Calculations on an O atom (bonded to 1 In and 2 Ga; 3.52 Å from the defect) at interstitial H (charge +1; as a hydroxyl; nearest metals Ga at 2.3 Å, In at 2.5 Å, In at 2.8 Å, In at 3.1 Å and Zn at 3.2 Å) in a-InGaZnO4 (cooling rate 3 K/ps) with DFT-r2SCAN (remark: such values missed their lab check; a learned potential made the glass) yield a ¹⁷O quadrupolar coupling constant C_Q of 4.96 MHz and an electric field gradient asymmetry parameter of 0.60.